Q: What does scalar-relativistic r²SCAN give for the As–Y pair (neutral atoms, isolated) (lowest state identified, spin-unrestricted SCF)?
A: The expectation value of S² at a separation of 0.3 Å is 0.00, the expectation value of S² at a separation of 0.35 Å is 0.00, the expectation value of S² at a separation of 0.4 Å is 0.00, the expectation value of S² at a separation of 0.45 Å is 0.00, the expectation value of S² at a separation of 0.5 Å is 0.00 and the expectation value of S² at a separation of 0.6 Å is 2.01.

Q: What does optB88-vdW//rev-vdW-DF2 give for the reaction CF2* → CF* + F* on Co(0001) (remark: the same calculation in rev-vdW-DF2 missed its lab check)?
A: The barrier height from the adsorbed reactant to the transition state is 0.19 eV.

Task: estimate the ωB97M-V//ωB97X-D3(BJ) result for the gas-phase electron-impact dissociative ionization SiH(NiPr2) + e⁻ → H⁺ + Si(NiPr2) + 2e⁻ (remark: not checked against measurements).
Answer: thermodynamic threshold energy at 0 K 16.72 eV

Q: What does LAK on r²SCAN geometries give for an In atom (neighbours O at 2.09, 2.14, 2.17, 2.19 and 2.21 Å; nearest metal Ga at 3.12 Å; 2.58 Å from the defect) at an O vacancy (charge +1; the missing O was bonded to 1 In and 2 Ga; nearest metals Ga at 1.9 Å, In at 2.6 Å, Ga at 2.8 Å, In at 3.2 Å and Ga at 3.5 Å) in amorphous In-Ga-Zn oxide (In:Ga:Zn = 2:3:1) (remark: a learned potential made the glass; it may ionize in a larger cell; this form is never the stable one in HSE06)?
A: The s-orbital spin population in the atom's PAW sphere is 0.010 electrons, the atomic p spin population (PAW sphere) is 0.006 electrons and the spin-up minus spin-down d occupation in the atom's PAW sphere is 0.003 electrons.

Task: estimate the r²SCAN+rVV10 result for a freestanding Hf0.5Zr0.5O2 membrane with (110) faces and 3 cation layers, derived from the monoclinic P21/c polymorph (alternately stacked hafnium and zirconium planes, uncoated) (remark: not checked against measurements; it may have no barrier to the lower form; only metastable; the k-mesh can miss a band edge).
Answer: electron affinity from the bulk band edge for the surface with the higher vacuum level 1.66 eV and EA (bulk band edge, lower-vacuum-level surface) 1.61 eV

Task: estimate the HSE06 ΔSCF result for an O atom (bonded to 1 Ga at 1.84 Å, 1 Zn at 2.01 Å and 2 In at 2.24 to 2.30 Å; 4.9 Å into the amorphous In3GaZn2O8 from the interface) in a stack of non-crystalline Al2O3 layer over a non-crystalline In3GaZn2O8 underlayer (remark: atoms' shifts narrowly missed their lab check; one small model of the interface).
Answer: oxygen 1s binding energy minus its average over the interior of the amorphous In3GaZn2O8 layer 0.51 eV

Task: estimate the r2SCAN result for a Zn atom (neighbours O at 1.95, 2.00, 2.01 and 2.02 Å; nearest metal Ga at 2.84 Å; 4.79 Å from the defect) at an O vacancy (charge +1; the missing O was bonded to 1 Ga and 2 Zn; nearest metals Ga at 1.7 Å, Zn at 1.9 Å, Zn at 2.3 Å, Zn at 3.3 Å and Zn at 3.6 Å) in amorphous Ga-Zn oxide (Ga:Zn = 1:5) (remark: not checked against measurements; a learned potential made the glass; the structure isn't a minimum in HSE06; the isotropic part lacks core polarization; this form is never the stable one in HSE06).
Answer: Fermi contact term a_iso for ⁶⁷Zn 10.0 MHz, ⁶⁷Zn hyperfine coupling Axx (smallest-magnitude principal value) 9.1 MHz, principal ⁶⁷Zn hyperfine coupling constant of intermediate magnitude 9.4 MHz and ⁶⁷Zn HFC tensor principal value of greatest magnitude 11.6 MHz

Task: estimate the ωB97M-V/SMD//B3LYP-D4 result for the first transition state in the aqueous cleavage of the Si-Cl bond of Si(OH)3-Cl by acid hydrolysis with H3O⁺ (3 further explicit waters, etchant at 1 mol/L, associative path; at this point: Si-O forms).
Answer: Wiberg bond index of the Si–Cl bond to the leaving group 0.76, partial charge on the central Si from IAO population analysis 1.77 e, IAO atomic charge on the departing Cl atom -0.43 e and Wiberg bond index of the forming Si–O bond 0.20